Simulation summary

γ-TiAl [P4/mmm], -2% uniaxial strain along [100] by PBE → density of states within about 0.2 eV of the Fermi level 0.902 states/eV per atom, mean Fermi velocity 3.723 10⁵ m/s, energy relative to the unstrained cell 3.637 meV/atom, uniaxial stress, positive in tension -3.478 GPa
Al1 Cd1 Zn1 [No. 99], ε_[110] = -2%, uniaxial by PBE+D3(BJ) → density of states within about 0.2 eV of the Fermi level 0.278 states/eV per atom, mean Fermi velocity 10.34 10⁵ m/s, energy relative to the unstrained cell 2.323 meV/atom, uniaxial stress, positive in tension -1.977 GPa
BiRuO3 [Pm-3m] by PBE → density of states within about 0.2 eV of the Fermi level 0.706 states/eV per atom, spin polarisation near the Fermi level -48.15 %, largest spin moment on one atom 0.691 μB
RuNi3Ge4 [Pm], +3.6% uniaxial strain along [001], other dimensions held by PBE → density of states within about 0.2 eV of the Fermi level 0.300 states/eV per atom